We ran PBEsol on a sheet of GaS and found that its distance between the outermost atomic planes is 4.654 Å and its unit-cell edge length a is 3.585 Å.